DFT results

- molybdenum thermal ALD on the Mo(110) surface by alternating MoO2F2 and Zn(C2H5)2 pulses, doses: 10 Pa for 2 s then 100 Pa for 10 s, with 5 s purges: a mean-field microkinetic model on r²SCAN+rVV10//rev-vdW-DF2 (worse than guessing on published processes) (remark: this model missed its lab check; saturation is unsure, as dense layers rebuild the surface; no growth of Mo, with solid C favoured; that may be false, as this functional puts deposition too far uphill; not yet steady) net areal density of Mo atoms added per cycle at 400 °C 0.00 atoms/nm²